LDA gives BaCaMo4O8 in Amm2 (+1.2% uniaxial strain along [001]) an electronic density of states near the Fermi level (within about 0.4 eV) of 0.325 states/eV per atom.
r²SCAN+D3(BJ) gives Ti4S5Te3 in P3m1, no. 156 an electronic density of states near the Fermi level (within about 0.4 eV) of 0.468 states/eV per atom, a polycrystalline shear modulus in the Voigt-Reuss-Hill approximation of 19.82 GPa, a modulus of elasticity (Hill average) of 50.29 GPa, a C11 of 110.9 GPa, a C12 of 29.19 GPa and a C13 of 11.73 GPa.
GGA-PBEsol gives paramontroseite vanadium dioxide in Pnma, no. 62 (+3.6% shear strain between [001] and [100]) an electronic density of states near the Fermi level (within about 0.4 eV) of 0.514 states/eV per atom, a DOS spin polarization near EF of 85.62 %, a largest on-site spin moment of 0.841 μB, a strain energy of 2.065 meV/atom and a shearing stress of 1.757 GPa.
r²SCAN+rVV10 gives WZr3Se4Te4 in P3m1, no. 156 an electronic density of states near the Fermi level (within about 0.4 eV) of 0.407 states/eV per atom.
HSE gives Bi2AsSe in C2/m an electronic density of states near the Fermi level (within about 0.4 eV) of 0.413 states/eV per atom.
AM05 gives CuAu2Ag6Sn3 in C2/m, no. 12 an electronic density of states near the Fermi level (within about 0.4 eV) of 0.307 states/eV per atom.
HSE gives SrCu2O3 in Pmmn, no. 59 (-1% uniaxial strain along [001]) an electronic density of states near the Fermi level (within about 0.4 eV) of 0.232 states/eV per atom, a strain energy of 0.460 meV/atom and a σ (uniaxial, tension positive) of -1.055 GPa.
HSE12+SOC predicts that Ca2Y6Ga3Si in I4mm, no. 107 has an electronic density of states near the Fermi level (within about 0.4 eV) of 0.555 states/eV per atom.
LDA predicts that Nb4MoWC2N4 in Cm, no. 8 has an electronic density of states near the Fermi level (within about 0.4 eV) of 0.207 states/eV per atom and a ΔE_mix vs. Amm2 Nb2WCN2 and Amm2 Nb2MoCN2 of -1.310 meV/atom.
GGA-PBEsol predicts that MgSn2BiAs in Cmc21, no. 36 has an electronic density of states near the Fermi level (within about 0.4 eV) of 0.354 states/eV per atom.
r²SCAN+D3(BJ) gives MgPd2Ag in C2/m, no. 12 an electronic density of states near the Fermi level (within about 0.4 eV) of 0.276 states/eV per atom.
r²SCAN gives RuPt5Al6 in C2/m, no. 12 an electronic density of states near the Fermi level (within about 0.4 eV) of 0.320 states/eV per atom and a max. Γ phonon freq. (computed cell) of 374.8 cm⁻¹.
HSE gives Cu2GaS3 in Cm an electronic density of states near the Fermi level (within about 0.4 eV) of 0.389 states/eV per atom.
r²SCAN gives MgMnNi4Au2N2 in I4/mmm, no. 139 (remark: not the ground state) an electronic density of states near the Fermi level (within about 0.4 eV) of 0.499 states/eV per atom, a DOS spin polarization near EF of -3.70 %, a max. Γ phonon freq. (computed cell) of 629.9 cm⁻¹, a largest on-site spin moment of 3.225 μB and a ΔE_mix vs. P4/mmm MgNi2AuN and P4/mmm MnNi2AuN of -28.07 meV/atom.
BEEF-vdW gives TiGe in Cmcm, no. 63 an electronic density of states near the Fermi level (within about 0.4 eV) of 0.584 states/eV per atom.
HSE predicts that K2TiH5 in P4/mmm, no. 123 (on the lattice of K2CrH5) has an electronic density of states near the Fermi level (within about 0.4 eV) of 0.239 states/eV per atom.